Calculated properties

crystal	case	theory	remark	barrier height referenced to the adsorbed state [eV]	transition-state energy relative to the separated reactants [eV]	E<sub>b</sub>,rev referenced to the adsorbed products [eV]	effective energy barrier including the desorption step (largest climb from any state to any later state) [eV]
chlorine-passivated silicon (001) 2×1 surface at +1.5% strain parallel to the surface	reaction GeH4(g) + Cl* → H* + GeH3Cl(g) (exchange with a surface group; the two bonds swap partners) at a surface Si atom, surface cell area 2.44 nm²	ωB97M-V//r2SCAN+rVV10	not checked against measurements	1.62	1.46	1.46	1.62
SiO<sub>2</sub>(101) surface (α-cristobalite) bearing 4.9 OH/nm² as single silanols	reaction O-SiMe3* + O → O-SiMe2(CH2)* + OH (hydrogen abstraction by a radical; following O-H* + SiMe3(NMe2) → O-SiMe3* + HNMe2; the grafted Si is bonded to one O of the surface), surface cell area 1.63 nm²	ωB97M-V//r2SCAN+rVV10	not checked against measurements	0.31	0.33	0.42	0.33